Computed values

With ωB97M-V/SMD//B3LYP-D4, we obtain for the aqueous cleavage of the Hf-O bond of HfF3-OSi(OH)3 (a cluster model of a silicate of Hf) by water (neat H₂O, hydrolytic route, 3 added explicit H₂O) (remark: this method missed its lab check; no saddle was found, so a constrained structure stands in for it; includes the metal's uptake of water; the metal may hold too few waters; forms with a further bridge, which can be much lower, were left out) a ΔE‡ for Hf–O cleavage relative to separated reactants of -76.5 kJ mol⁻¹. Calculations on Ge-H oxidation of GeH(GeH3)2-H (Ge cluster model) by H2O2(aq) (4 additional explicit water molecules, 1 M etchant, single-step oxidation) with ωB97M-V/SMD//B3LYP-D4 (remark: this method missed its lab check; probably too high, as this functional overestimates saddles with a long O-O bond) yield an electronic energy of the transition state relative to the separated reactants (Ge-O forms, H-O forms, Ge-H breaks, O-O breaks and 3 H transfers) of 117.3 kJ/mol. With ωB97M-V/SMD//B3LYP-D4, we obtain for the oxidation of the Ge–H bond in the germanium cluster model GeH2(GeH3)-H by HO2⁻ in water (3 additional explicit water molecules, 1 M etchant, single-step oxidation) (remark: this method missed its lab check; probably too high, as this functional overestimates saddles with a long O-O bond) an electronic energy of the transition state relative to the separated reactants (Ge-O forms, H-O forms, Ge-H breaks and O-O breaks) of 97.7 kJ/mol.